r2SCAN+rVV10 predicts that C8H12Cl3N5Os (C2/c) has a principal EFG component Vzz at the Os site of 38.4 ×10²¹ V/m², a (Vxx − Vyy)/Vzz at the Os site of 0.77, an absolute value of the nuclear quadrupole coupling constant of osmium of 799 MHz and a highest-frequency Os NQR line of 437 MHz.
r²SCAN gives Au2RhIn (P4/mmm) a principal EFG component Vzz at the Au site of 14.8 ×10²¹ V/m², a (Vxx − Vyy)/Vzz at the Au site of 0.92, an absolute value of the nuclear quadrupole coupling constant of gold of 196 MHz and a highest-frequency Au NQR line of 111 MHz.
r²SCAN gives SrRhIrP2 (I-4m2) a principal EFG component Vzz at the Rh site of -0.21 ×10²¹ V/m² and a (Vxx − Vyy)/Vzz at the Rh site of 0.00.
r2SCAN+U+rVV10 gives HgFe2Cl8 (C2/m) a principal EFG component Vzz at the Hg site of -5.91 ×10²¹ V/m², a (Vxx − Vyy)/Vzz at the Hg site of 0.04, an absolute value of the nuclear quadrupole coupling constant of mercury of 55.3 MHz and a highest-frequency Hg NQR line of 27.7 MHz.
r²SCAN gives NbVIrPt (Pmmm) a principal EFG component Vzz at the Pt site of 3.95 ×10²¹ V/m² and a (Vxx − Vyy)/Vzz at the Pt site of 0.65.
r²SCAN predicts that LaPtGa3 (I-4m2) has a principal EFG component Vzz at the Pt site of -12.6 ×10²¹ V/m² and a (Vxx − Vyy)/Vzz at the Pt site of 0.00.
r²SCAN gives SrIrAl4 (Pmma) a principal EFG component Vzz at the Ir site of -7.86 ×10²¹ V/m² and a (Vxx − Vyy)/Vzz at the Ir site of 0.72.
r2SCAN+rVV10 gives FrAuSiS3 (C2/m) a principal EFG component Vzz at the Au site of -58.1 ×10²¹ V/m², a (Vxx − Vyy)/Vzz at the Au site of 0.02, an absolute value of the nuclear quadrupole coupling constant of gold of 768 MHz and a highest-frequency Au NQR line of 384 MHz.